Simulation summary

Bi₂Te₃, 2D slab, +0.75% biaxial strain in its plane; DFT (r2SCAN); calculated minimum direct band gap 1.576 eV
In₅PSb₄ in R3m, +4.5% shear strain between [0001] and [1-100]; DFT (PBE) (remark: doubtful); density of electronic states g(E) within roughly 0.2 eV on either side of the Fermi level 0.048 states/eV per atom
ScCo4Si in P-6m2, +1.2% biaxial strain in the (0001) plane; DFT (PBE); density of electronic states g(E) within roughly 0.2 eV on either side of the Fermi level 1.136 states/eV per atom; spin polarisation near the Fermi level -61.32 %; maximum atom-resolved spin moment 1.480 Bohr magnetons; E_strained − E_unstrained 2.485 meV atom⁻¹; mean in-plane stress σ∥ (positive = tensile) 2.994 GPa
Cl₄CuGa in P2/m; PBE+D3(BJ); electron effective mass 0.68 m_e
rutile TiO2 in P42/mnm; LAK (remark: doubtful: it includes the strain energy of another functional's geometry); heat of formation -3.42 eV/atom; vs lab value: formation enthalpy = -225.7 kcal/mol (rutile)
C₄CrHfNb₂ in R3m; LDA (VWN); magnetization M 0.20 Bohr magnetons per atom
montroydite (HgO), +1.5% shear strain between [001] and [100]; r2SCAN+D3(BJ); calculated energy gap 1.37 eV; vs lab value: unstrained HgO (montroydite, Pnma): band gap = 1.9 eV
CuLiSn in P6₃/mmc; MACE-MPA-0 (machine-learned potential); isotropic shear modulus μ (Hill approximation) 19.46 GPa; Young's modulus (Voigt–Reuss–Hill average) 52.64 GPa; VRH Poisson's ratio 0.352; polycrystalline longitudinal sound velocity 3.744 km/s; polycrystalline transverse sound velocity 1.788 km/s; Debye temperature from elastic constants 231.9 K